Zr3P (P42/n, No. 86), (310)-oriented surface by DFT (r2SCAN) -> work function 3.25 eV
Ba4Ce3HfO12 (R-3c, No. 167) by hybrid DFT (HSE06) -> net moment 0.00 μB per atom